tetragonal GeSn3 in P-4m2 by PET-OMAD-S (machine-learned potential) => minimum optical phonon frequency ω_min at the Γ point (imaginary modes negative) 39.40 cm⁻¹
hexagonal ErNdNiP2 in P6_3mc by DFT-PBE => V/N 19.8 Å3/atom
HfSe2, sheet, +2.4% uniaxial strain in its plane, at right angles to a shortest lattice vector by DFT-PBEsol => conduction band minimum below the vacuum level 5.03 eV
rhombohedral BrINi in R3m, biaxial ε∥ = +3%, (0001) plane by PBE+D3(BJ) => largest on-site spin moment 1.269 μ_B, strain energy 12.88 meV atom⁻¹, mean in-plane stress σ∥ (positive = tensile) 2.641 GPa